Calculated properties

LaTiO2N [#33], (100) surface plane; r²SCAN; ionization potential (IP): 5.0 eV
ZnAl2GeSe6 [#18]; r2SCAN+rVV10; ΔH_f: -0.8 eV atom⁻¹
Co5SiP2 [P4/nmm]; r2SCAN+rVV10; ΔH_f: -0.4 eV atom⁻¹
Y3GeO7 [C2221], (121) surface; r²SCAN (remark: may be polar); surface energy σ: 1.0 J m-2
Cr2NbO6 [Pbcn]; r2SCAN+U; largest local moment: 2.13 Bohr magnetons; saturation magnetisation μ_0M_s: 0.63 T; Fermi-level spin polarization magnitude: 100 %; energy gain of the FM state over the most stable alternative spin configuration: 4 meV per magnetic atom
MnP-type RhSb, non-spin-polarized; r2SCAN+rVV10; theoretical band-gap energy: 0.0 eV
HfVCrC [P4/nmm]; r²SCAN; crystal density: 9.12 g/cm3; formation energy ΔE_cp relative to the most competing phases: 132 meV/atom; cohesive energy: 5.95 eV atom⁻¹; total density of states (TDOS) at E_F: 0.21 per eV per atom
Sr2Sc2Se5 [#15]; r²SCAN; crystal density: 4.35 g/cm3; cohesive energy: 4.76 eV atom⁻¹